{"compound": "amorphous SiOCN containing 11 atomic percent hydrogen (modeled as Si₄₀O₄₀N₁₈C₁₀H₁₄)", "system": "reaction Si-N + H2 → Si-H + H-N of one molecule with one Si-N bond, at a single typical bond 1.73 Å long, where the attacked Si has 2 Si–O, 1 Si–N and 1 Si–C bonds and the leaving N has 3 N–Si bonds, the reacting one at 116° and 118° to the others", "method": "r2SCAN+rVV10", "remark": "the glass is a bond-switching model", "ΔE_ZPE (free gas + empty glass → pre-reactive complex) [eV]": 0.03}
{"compound": "methylated silica glass (SiCOH) with three Si atoms for every two methyl groups (simulation cell Si₂₇C₁₈O₄₅H₅₄)", "system": "reaction Si-O + H2 → Si-H + H-O of one molecule with one Si-O bond, single typical site: bond length 1.61 Å, Si under attack with 4 O neighbors, departing O with 2 Si neighbors and a bond angle of 145°", "method": "r2SCAN+rVV10", "remark": "the glass is a bond-switching model", "ΔE_ZPE (free gas + empty glass → pre-reactive complex) [eV]": 0.03, "zero-point energy correction to the transition-state energy relative to the free gas and the empty glass [eV]": 0.13, "zero-point energy correction to the reaction energy (relative to the free gas and the empty glass) [eV]": 0.25}
{"compound": "borophosphosilicate glass with three B and two P to 14 Si (modelled as Si28B6P4O75)", "system": "reaction B-O + H2O → B-OH + H-O of one molecule with one B-O bond, at one 1.35 Å bond picked as typical, with the attacked B bonded to 3 O, and the leaving O to 1 B and 1 Si at an angle of 142° to the bond", "method": "r2SCAN+rVV10", "remark": "the glass is a bond-switching model", "ΔE_ZPE (free gas + empty glass → pre-reactive complex) [eV]": 0.09, "zero-point energy correction to the transition-state energy relative to the free gas and the empty glass [eV]": 0.00, "zero-point energy correction to the reaction energy (relative to the free gas and the empty glass) [eV]": 0.11}
{"compound": "amorphous SiOC (9 at.% C, no H, modeled as Si₄₂C₁₀O₆₄)", "system": "reaction Si-C + H2O → Si-OH + H-C of one molecule with one Si-C bond, one 1.94 Å bond chosen for a low-energy saddle point, first shell 3 O + 1 C around the attacked Si and 4 Si around the leaving C, whose remaining bonds make angles of 106°, 110° and 114° with that bond", "method": "r2SCAN+rVV10", "remark": "the glass is a bond-switching model", "ΔE_ZPE (free gas + empty glass → pre-reactive complex) [eV]": 0.08, "zero-point energy correction to the transition-state energy relative to the free gas and the empty glass [eV]": 0.08, "zero-point energy correction to the reaction energy (relative to the free gas and the empty glass) [eV]": 0.12}
{"compound": "amorphous SiCN:H with a hydrogen content of 39 at.% (simulation cell Si₃₆N₂₂C₂₈H₅₄)", "system": "reaction Si-CH3 + H2S → Si-SH + CH4 of one molecule with one Si-CH3 bond, single representative site, Si-C length 1.87 Å, attacked Si coordination 1 H + 3 C, leaving C coordination 3 H + 1 Si, angles at C of 105, 113 and 114 deg to the bond", "method": "r2SCAN+rVV10", "remark": "the glass is a bond-switching model", "ΔE_ZPE (free gas + empty glass → pre-reactive complex) [eV]": 0.08, "change in zero-point energy on reaction, from the free gas and the empty glass to the reacted glass and the free by-product [eV]": 0.07}
{"compound": "SiO₂ in the amorphous state", "system": "reaction Si-O + HCl → Si-Cl + H-O of one molecule with one Si-O bond, one site picked for a low-lying product, d(Si–O) = 1.63 Å, ∠Si–O–Si = 143°, attacked Si bound to 4 O, leaving O to 2 Si", "method": "r2SCAN+rVV10", "remark": "a learned potential made the glass", "ΔE_ZPE (free gas + empty glass → pre-reactive complex) [eV]": 0.05, "zero-point energy correction to the transition-state energy relative to the free gas and the empty glass [eV]": 0.03, "zero-point energy correction to the reaction energy (relative to the free gas and the empty glass) [eV]": 0.13}
{"compound": "hydrogenated amorphous silicon carbide (SiC:H) with 42% H (modelled as Si40C44H60)", "system": "reaction Si-CH3 + H2O → Si-OH + CH4 of one molecule with one Si-CH3 bond, at one 1.88 Å bond picked as typical, with the attacked Si bonded to 4 C, and the leaving C to 3 H and 1 Si at angles of 106°, 108° and 120° to the bond", "method": "r2SCAN+rVV10", "remark": "the glass is a bond-switching model", "ΔE_ZPE (free gas + empty glass → pre-reactive complex) [eV]": 0.08, "zero-point energy correction to the transition-state energy relative to the free gas and the empty glass [eV]": -0.04, "change in zero-point energy on reaction, from the free gas and the empty glass to the reacted glass and the free by-product [eV]": 0.01}
{"compound": "organosilica glass (SiCOH) with equimolar CH3 and Si (model composition Si₂₂C₂₂O₃₃H₆₆)", "system": "reaction Si-CH3 + H2O → Si-OH + CH4 of one molecule with one Si-CH3 bond, attack on Si bonded to 2 O and 2 C, cleaving one 1.85 Å bond to C that carries 3 H and 1 Si, at 111°, 111° and 113° to that bond, site chosen for low TS energy", "method": "r2SCAN+rVV10", "remark": "the glass is a bond-switching model", "ΔE_ZPE (free gas + empty glass → pre-reactive complex) [eV]": 0.08, "zero-point energy correction to the transition-state energy relative to the free gas and the empty glass [eV]": -0.01, "change in zero-point energy on reaction, from the free gas and the empty glass to the reacted glass and the free by-product [eV]": 0.02}